Calculated properties

According to r²SCAN+U, Zn3Mn9O16 (P-4m2) (at 600 K) has a lattice thermal conductivity (a) of 8.8 W/(m K), a lattice thermal conductivity (b) of 8.8 W/(m K) and a lattice thermal conductivity (c) of 4.7 W/(m K).